Within DFT-PBEsol, trigonal Au4Bi8Ni3Pd [#164] is found to have a near-Fermi-level density of states (DOS, window half-width ≈ 0.4 eV) of 0.479 states/eV per atom.
Within DFT-r2SCAN, orthorhombic Al6NiPtTi4 [#44] ((001) biaxial strain, ε = +0.5%) is found to have a near-Fermi-level density of states (DOS, window half-width ≈ 0.4 eV) of 0.663 states/eV per atom, an energy relative to the unstrained structure of 0.597 meV atom⁻¹ and a mean biaxial stress (tension positive) of 1.164 GPa.
Within GAM, monoclinic AuZn5 [#11] is found to have a near-Fermi-level density of states (DOS, window half-width ≈ 0.4 eV) of 0.257 states/eV per atom.
Within revTPSS, trigonal C4MoSi2Ta [#156] (20% unlike-species pairs, P3m1 ordering) is found to have a near-Fermi-level density of states (DOS, window half-width ≈ 0.4 eV) of 0.385 states/eV per atom.
trigonal HfSe6Te2Zr3 [#156] (P = 4.5 GPa) was studied in HSE06+D3(BJ), where its near-Fermi-level density of states (DOS, window half-width ≈ 0.4 eV) equals 0.141 states/eV per atom.
Within MS-PBEl, tetragonal Pd6RhV [#123] is found to have a near-Fermi-level density of states (DOS, window half-width ≈ 0.4 eV) of 1.172 states/eV per atom.
Within HSEsol, tetragonal Co2FeNi9 [#123] (P = 8 GPa) is found to have a near-Fermi-level density of states (DOS, window half-width ≈ 0.4 eV) of 0.288 states/eV per atom, a spin polarization ratio near the Fermi energy of -25.36 % and a largest local spin magnetic moment μ_spin of 3.414 μ_B.
Within WC, monoclinic Ag2Au7In2 [#12] (uniaxial [001] strain of +0.5%) is found to have a near-Fermi-level density of states (DOS, window half-width ≈ 0.4 eV) of 0.292 states/eV per atom.